Computed values

zinc blende InP, interstitial titanium atom; r2SCAN+rVV10; distance between Ti and its nearest neighbor P in the +3 charge state 2.45 Å; distance between Ti and its nearest neighbor P in the +2 charge state 2.46 Å; distance between Ti and its nearest neighbor In in the +1 charge state 2.76 Å